Computed values

4H-SiC, V_Si–Mg_Si complex, kk configuration on the Si sublattice in 4H, +1 charge state, total spin 3/2, near-C1 symmetry by PBEsol on HSE06 geometries (remark: a state with opposed spins is lower; the ground state is unsure) -> net spin on all the C atoms 2.71 electrons, net spin on all the Mg atoms 0.05 electrons, net spin on all the Si atoms 0.25 electrons